Calculated properties

r2SCAN gives In2Ga4AlP7 [Imm2] (+2% uniaxial strain along [100]) an atomic volume of 22.0 Å³ per atom.